Computed values

- Ga₅YZn (space group No. 123), gallium-site indium (In_Ga) (11-fold site), 1 of 20 replaced: HSE06 density of states N(E) averaged over approximately EF ± 0.4 eV 0.301 states/eV per atom
- Hf₂N₄NbV (space group No. 8), neutral vanadium vacancy (Vac_V), 32-atom cell, chemical potentials of the pure elements: PBEsol formation enthalpy 1.16 eV
- (100)-oriented ClHfS₂Tl surface (space group No. 11), thickness t = 16.0 Å: r2SCAN ionization energy 5.91 eV
- BaBePH (space group P3m1): r2SCAN average volume per atom 17.4 Å³/atom
- Rb3NaW2O8 (space group P-3m1), Cl substituting for O (2-fold site), 1 in 24: PBEsol (remark: doubtful: differences from other cells or methods may come from unequal k-meshes, smearings or other settings) maximum site-projected spin moment 0.254 μ_B
- HfSe₆Sn₂ (space group No. 148), freestanding sheet, 2 monolayers: HISS (remark: doubtful: this k-mesh is coarse for a metal) electron affinity χ 5.61 eV
- HfSe₃TeZr (space group No. 164), neutral hafnium vacancy (V_Hf), 36-atom cell, chemical potentials of the pure elements: MACE-MPA-0 (machine-learned potential) (remark: doubtful: it includes the strain energy of another functional's geometry) formation enthalpy 6.55 eV
- eta-carbide-type Cu₂OTi₄: PBEsol density of states N(E) averaged over approximately EF ± 0.4 eV 0.896 states/eV per atom, spin polarisation of the electronic states near the Fermi level -2.86 %, maximum site-projected spin moment 0.080 μ_B
- (001)-oriented Ni₈Sb surface (space group No. 139), thickness t = 7.2 Å: r2SCAN surface energy per unit area 2.04 J/m^2
- ScHfN2 (space group R-3m): r2SCAN unit-cell parameter a 3.189 Å, c 15.63 Å
- Ba4AgIn (space group P4/mmm), Cu substituting for Ag, 1 in 4: r2SCAN unit-cell parameter a 4.187 Å, c 15.76 Å, ⟨d⟩ from the doped site to its 8 NNs 3.483 Å, ΔV/V (per-atom volumes) -0.833 %
- Ir2Cu2SO5 (space group Cm): SevenNet-l3i5 (machine-learned potential) (remark: doubtful: it relaxed to a cell whose proportions differ from the given one's by over 8%) compression modulus 85 GPa
- (110)-oriented Heusler Ag₂ErIn surface, thickness t = 7.3 Å: PBEsol surface energy per unit area 0.98 J/m^2
- Nb₃TaW₄ (space group No. 47), tungsten-site molybdenum (Mo_W) (next to 8 Nb), Mo doping level: 25%: r2SCAN density of states N(E) averaged over approximately EF ± 0.4 eV 0.715 states/eV per atom
- Al₄NiRh₂ (space group No. 166), neutral native nickel interstitial (Niᵢ), periodic cell with 28 atoms: r2SCAN greatest distance moved by any host atom 2.857 Å
- PbRb₂Te₂ (space group No. 72): CAM-B3LYP calculated widest DOS gap near the Fermi level EF 4.113 eV, calculated E_LUMO − E_HOMO 4.113 eV